Calculated properties

1. one Al atom on free-standing monolayer 1H-MoSe2 with a vacancy of one Mo and three of its Se neighbours (cut from the upper face): rev-vdW-DF2 on r2SCAN+rVV10 geometries (remark: not checked against measurements; leaving the opening costs more) ΔE‡ for downward passage through the sheet, relative to the landing site on the upper face 0.41 eV
2. Ru single atom + V_Se(top) in free-standing 1T-PtSe$_2$ monolayer: r2SCAN+rVV10 (remark: not checked against measurements; the top is a crossing of two electronic states) ΔE‡ for downward passage through the sheet, relative to the landing site on the upper face 2.88 eV, activation energy for passing through the sheet from below, starting from the landing site 0.02 eV
3. Pt single atom on pristine 1T-phase PtS$_2$ monolayer, free-standing: HSE06+rVV10 on r2SCAN+rVV10 geometries (remark: not checked against measurements) trans-sheet penetration energy barrier measured from the as-landed position 3.19 eV
4. Ti/1H-WSe$_2$ monolayer with one upper-face Se monovacancy (one Ti atom, no substrate): HSE06+rVV10 on r2SCAN+rVV10 geometries (remark: not checked against measurements; from below, a trap on the path costs more to leave) ΔE‡ for downward passage through the sheet, relative to the landing site on the upper face 3.78 eV, activation energy for passing through the sheet from below, starting from the landing site 0.89 eV